Crystal & Space group & System & Method & Remark & Result \\
\hline
Sr$_2$CaZn$_3$Sn$_4$ & P$\bar{4}$m2 & V$_{\mathrm{Sn}}^{0}$ defect (site 1 of 3), 30-atom simulation cell, with respect to the elemental phases & r2SCAN+rVV10 & doubtful: it includes the strain energy of another functional's geometry & defect formation enthalpy ΔH$_f$ 0.88 eV \\
Fe$_2$Ir$_5$Rh$_5$ & P$\bar{1}$ & V$_{\mathrm{Ir}}^{0}$ defect (next to 3 Fe, 3 Ir and 6 Rh), 36-atom simulation cell & DFT (PBEsol) & not the ground state & density of states within about 0.4 eV of the Fermi energy 1.148 states/eV per atom; spin polarization ratio near the Fermi energy 3.94 %; net spin magnetization integrated over the cell 14.6 Bohr magnetons; maximum atom-resolved spin moment 2.652 Bohr magnetons \\
Sc$_3$Pd$_2$ & R$\bar{3}$ & Hf$_{\mathrm{Sc}}$ defect (10-fold site), site fraction 1/18 & DFT (PBEsol) & - & substitution energy E$_{sub}$ 0.51 eV \\
Sc3Zn2In & P4/mmm & (101) surface, 9.5 Å film & PET-OMat-S (machine-learned potential) & - & surface formation energy 1.24 J m⁻² \\
Y$_2$ScNiCu$_2$Al$_3$ & Amm2 & Cd$_{\mathrm{Cu}}$ defect, site fraction 1/8 & DFT (r2SCAN) & - & cell length a 4.000 Å; unit-cell parameter b 11.94 Å; c 6.889 Å; average distance from the dopant site to its 9 nearest neighbors 2.924 Å; relative change in volume per atom 1.679 % \\
Ag$_3$AsS$_4$ (silver tetrathioarsenate) & Pmn2$_1$ & (100) slab, d$_{slab}$ = 15.5 Å & DFT (r2SCAN) & - & surface formation energy 0.31 J m⁻² \\
Mg$_2$NbPd$_3$ & P4/mmm & (110) slab, d$_{slab}$ = 10.3 Å & SG4 & doubtful & density of states within about 0.2 eV of the Fermi energy 0.515 states/eV per atom \\
LiLuS$_2$ & R$\bar{3}$m & P$_{\mathrm{S}}$ defect, site fraction 1/14 & DFT (PBEsol) & doubtful: the moment doesn't fit the electron count, so bands are partly filled on this k-mesh & theoretical largest E$_g$ near the Fermi energy 1.260 eV; theoretical energy of the lowest unoccupied state relative to the highest occupied state 0.000 eV \\
Hf$_5$C$_4$N & Immm & (010) slab, d$_{slab}$ = 9.2 Å & r2SCAN+SOC & - & density of states within about 0.2 eV of the Fermi energy 0.183 states/eV per atom \\
CdTiO3 & Pmc21 & neutral Ti vacancy, 40-atom cell, from the pure elements & DFT (r2SCAN) & - & defect formation enthalpy ΔH$_f$ 15.94 eV \\
Nb$_{14}$VSn & P4/mmm & - & vdW-DF2 & - & density of states within about 0.4 eV of the Fermi energy 1.183 states/eV per atom \\
Pt5S5Se3Te2 & P3m1 & Bi substituting for Se (site 1 of 3), 1 in 9 & DFT (r2SCAN) & doubtful: it includes the strain energy of another functional's geometry & substitution energy E$_{sub}$ 0.75 eV \\
TaNbMoMn & P4mm & Cr substituting for Mn, 1 in 8 & DFT (r2SCAN) & - & cell length a 3.142 Å; c 6.285 Å; average distance from the dopant site to its 8 nearest neighbors 2.696 Å; relative change in volume per atom 0.187 % \\
YSI & Pmmn & sheet, 1 layer & DFT (LDA) & - & CBM effective mass 0.53 m_e \\
Mg$_2$HgZnS$_4$ & P3m1 & F$_{\mathrm{i}}^{0}$ defect, 32-atom simulation cell, with respect to the elemental phases & vdW-DF2 & doubtful: it includes the strain energy of another functional's geometry & defect formation enthalpy ΔH$_f$ -2.52 eV \\
Hf4Zr3CN6 & Cm & F substituting for N (site 6 of 6), 1 in 18 & hybrid DFT (HSE06) & - & density of states within about 0.4 eV of the Fermi energy 0.260 states/eV per atom \\